Zr2ZnSi in C2 by r2SCAN -> density of electronic states g(E) within roughly 0.4 eV on either side of the Fermi level 0.595 states/eV per atom
FeIr2Rh in #25, (110)-oriented surface, slab thickness = 4.3 Å by optB88-vdW (remark: not the ground state) -> electron work function 5.1 eV
Fe3PtN in Pm-3m by r2SCAN -> compression modulus 219 GPa
BaMg3Ga2 in P-1, neutral Ba vacancy, 36-atom cell, from the pure elements by SCAN+rVV10 (remark: doubtful: it includes the strain energy of another functional's geometry) -> E_form 3.5 eV